Simulation summary

We ran PBEsol on the Ir3Ti4 (10-10) surface [P63/m, No. 176] (thickness t = 12.9 Å) and found that its surface energy is 2.51 J/m2.

When a neutral S monovacancy (VS) (site 2 of 6) in Cd2HgMg3S6 [Cm, No. 8] (relative to the pure elements, supercell of 36 atoms) is calculated with SevenNet-0 (machine-learned potential), the formation energy is 2.24 eV.

We ran PBEsol on Se substituting for Te (4-fold site) in Ir3Te8 [R-3] (1 in 32) and found that its density of states within about 0.4 eV of the Fermi level is 0.326 states/eV per atom.

We ran LDA on the neutral C interstitial (C_i) in In3Sn [Pm-3m, No. 221] (supercell of 32 atoms) (remark: doubtful) and found that its density of states within about 0.4 eV of the Fermi level is 0.477 states/eV per atom.

When S at the Te position (STe) (6-fold site) in K2Te3 [Pnma, No. 62] (substituted fraction x = 1/24) is calculated with HSE06, the substitution energy is 0.31 eV.

We ran MACE-MPA-0 (machine-learned potential) on Au6GaMg5 [Immm, No. 71] and found that its volume is 17.8 Å³/atom.

We ran r²SCAN on InGa5AlP7 [Imm2] and found that its lattice constant a is 3.898 Å, its lattice constant b is 3.898 Å and its lattice constant c is 38.75 Å.

When ordered In0.25Al0.75P [Pmm2, No. 25] is calculated with PBEsol, the shear modulus (Hill average) is 41.86 GPa, the Young's modulus (Hill average) is 107.2 GPa, the Poisson's ratio (Hill average) is 0.281, the Vickers hardness (empirical estimate) is 6.321 GPa, the longitudinal speed of sound in a polycrystal is 6.681 km/s and the transverse speed of sound in a polycrystal is 3.689 km/s.